MgFe4P12 [Im-3]
functional: DFT-r2SCAN
Bader partial charge averaged over Mg sites: 1.70 e
Bader partial charge averaged over Fe sites: 0.32 e
Bader partial charge averaged over P sites: -0.25 e

LiHF [Fmmm]
functional: r2SCAN+rVV10
Bader partial charge averaged over Li sites: 0.91 e
Bader partial charge averaged over H sites: 0.00 e
Bader partial charge averaged over F sites: -0.91 e